Computed values

r2SCAN + spin-orbit coupling gives Ca3Cu2Zn2As4 (calcium copper zinc arsenide) in P-3m1, #164 (remark: The undoped crystal's own electrons and holes change the coefficient by 10 μV/K or more up to 10¹⁸ per cm³ at 300 K, up to 10¹⁹ at 600 K and up to 10²⁰ at 900 K, and the second set's often at heavier doping and lower temperature too. Those values hang on the gap, and on giving electrons and holes the same relaxation time. r2SCAN usually makes a gap too narrow. HSE06 gives these bands a gap of 0.61 eV) a σ/τ (undoped, 300 K) of 0.058 ×10¹⁸ per Ω m s, a σ/τ (undoped, 600 K) of 0.88 ×10¹⁸ per Ω m s and a σ/τ (undoped, 900 K) of 3.0 ×10¹⁸ per Ω m s. r2SCAN+rVV10 predicts that BaAl2Se4 (barium aluminum selenide) in Cccm, #66 (remark: without LO-TO splitting) has a top zone-centre optical mode of 437 cm^-1. r2SCAN+U gives FeV2O6 (iron vanadium oxide) in C2/m, #12 a frequency of the highest phonon mode of 964 cm^-1, a highest long-wavelength LO phonon frequency ω_LO of 963 cm^-1, a phonon band centre of 398 cm^-1, a Debye temperature from the mean phonon frequency of 764 K, a largest phonon DOS gap of 0 cm^-1 and a vibrational zero-point energy of 74.1 meV per atom. r2SCAN+U gives CoSn(BO3)2 in R-3 (at 600 K) an upper cut-off frequency enclosing 50% of the integrated spectral thermal conductivity κ(ω) of 94 cm^-1 and an upper cut-off frequency enclosing 90% of the integrated spectral thermal conductivity κ(ω) of 233 cm^-1. r2SCAN+rVV10 predicts that CuHg2AlTe4 in Pmn21 (at 300 K) has a size of cubic forces relative to harmonic forces in per cent for classical thermal motion of 24, a Γ_4ph as a percentage of Γ_total for heat-carrying phonons of 27 and a percent of lattice heat conduction due to interband phonon tunneling of 8. r2SCAN+U gives YMn3B4O12 in R3, #146 (calculated at 600 K) an a-axis lattice thermal conductivity of 2.5 W/(m K), a lattice thermal conductivity along [010] of 2.5 W/(m K) and a κ_ph ∥ c of 2.4 W/(m K). r2SCAN+rVV10 gives tin dibromide in Pnma, #62 (remark: without LO-TO splitting) a top zone-centre optical mode of 179 cm^-1. r2SCAN+U gives FeBa3SbO7 in I4mm, #107 (remark: without LO-TO splitting) a top zone-centre optical mode of 694 cm^-1. HSE06 + spin-orbit coupling gives p-type conduction in CdBeSe2 (cadmium beryllium selenide) in I-42d, #122 a Seebeck coefficient at room temperature and a carrier concentration of 1e+18 cm⁻³ of 478 μV K⁻¹, a Seebeck coefficient at room temperature and a carrier concentration of 1e+19 cm⁻³ of 290 μV K⁻¹, a Seebeck coefficient at room temperature and a carrier concentration of 1e+20 cm⁻³ of 139 μV K⁻¹ and a Seebeck coefficient at room temperature and a carrier concentration of 1e+21 cm⁻³ of 47 μV K⁻¹. r2SCAN+rVV10 predicts that ordered Hg0.5Zn0.5Se in Pmn2_1, #31 has a theoretical electronic band gap of 0.34 eV. DFT (r2SCAN) gives Rb2LiVO4 (rubidium lithium vanadium oxide) in Cmc2_1, #36 a max. polar LO freq. of 907 cm^-1. r2SCAN+rVV10 predicts that Ag2FeSnSe4 in Pmn21 has a √⟨u_a²⟩ of Ag at 298 K of 0.213 Å, a √⟨u_b²⟩ of Ag at 298 K of 0.190 Å, a root mean square atomic displacement (Ag, ∥ c, 298 K) of 0.178 Å, a √⟨u_a²⟩ of Fe at 298 K of 0.128 Å, a √⟨u_b²⟩ of Fe at 298 K of 0.144 Å and a root mean square atomic displacement (Fe, ∥ c, 298 K) of 0.135 Å.